First-principles data

Compound  System  Functional  Result
layered hexagonal (held flat) GaN with Zn on 8.33% of the cation sites and Si on 8.33% of the cation sites  clamped to the wurtzite phase's (0001) plane at -2% biaxial strain, one quasi-random Ga40Zn4Si4N48 cell  r²SCAN+rVV10  effective coordination number of Ga 3.2; average bond length of Ga 1.837 Å; effective coordination number of Zn 3.0; average bond length of Zn 1.872 Å; effective coordination number of Si 3.3; average bond length of Si 1.706 Å
zincblende GaN with 4.17% of the anion sites occupied by As  σ = 0, Ga₄₈N₄₆As₂ supercell  r²SCAN+rVV10  effective coordination number of Ga 3.9; average bond length of Ga 1.958 Å; effective coordination number of N 4.0; average bond length of N 1.953 Å; effective coordination number of As 4.0; average bond length of As 2.263 Å
antipolar Pbca-ZrO₂ with 6.25% of the host cations replaced by gallium and 6.25% by vanadium  cell and ions relaxed to zero stress, single Zr₂₈Ga₂V₂O₆₄ SQS cell  r²SCAN+rVV10  effective coordination number of Ga 5.7; average bond length of Ga 2.032 Å; effective coordination number of Zr 6.8; average bond length of Zr 2.143 Å; effective coordination number of V 5.2; average bond length of V 1.904 Å
planar-constrained hexagonal h-GaN with 25% of the cations replaced by Mg and 8.33% by W  cell and ions relaxed to zero stress, single Ga₃₂Mg₁₂W₄N₄₈ SQS cell  r²SCAN+rVV10  effective coordination number of Ga 3.8; average bond length of Ga 1.965 Å; effective coordination number of W 4.2; average bond length of W 1.923 Å; effective coordination number of Mg 4.4; average bond length of Mg 2.102 Å